r²SCAN+rVV10 gives a (0 1 0)-oriented surface of Al2CuNi2Ti in Amm2 (d_slab = 6.3 Å) a DOS within ~0.2 eV of EF of 0.658 states/eV per atom.

r²SCAN predicts that a (0 0 1)-oriented surface of VTaB3 in Cmcm (d_slab = 9.1 Å) has a DOS within ~0.2 eV of EF of 0.280 states/eV per atom.

optB88-vdW predicts that NbZrCAs in P-3m1 has a DOS within ~0.2 eV of EF of 0.196 states/eV per atom.

LDA predicts that the (0001) surface of CoPt2Al4 in R-3m (20.3 Å film) (remark: doubtful: the average over energy may be far from the value at the Fermi level itself, and can even change the other way) has a DOS within ~0.2 eV of EF of 0.168 states/eV per atom.

optB88-vdW gives a (10-11)-oriented surface of Sr2P in R-3m (d_slab = 11.2 Å) a DOS within ~0.2 eV of EF of 0.518 states/eV per atom.

r²SCAN predicts that a (1 1 0)-oriented surface of BiZnCu in F-43m (d_slab = 10.9 Å) has a DOS within ~0.2 eV of EF of 0.363 states/eV per atom.

LDA predicts that a (1 0 0)-oriented surface of Sc4AsTe3 in I4/mmm (d_slab = 14.2 Å) has a DOS within ~0.2 eV of EF of 0.673 states/eV per atom.

AM05 gives a (11-20)-oriented surface of NiCo2Fe2 in R3m (d_slab = 6.2 Å) a DOS within ~0.2 eV of EF of 1.150 states/eV per atom, a spin polarization around the Fermi energy of -68.34 % and a largest single-site spin moment (m_max) of 3.089 μB.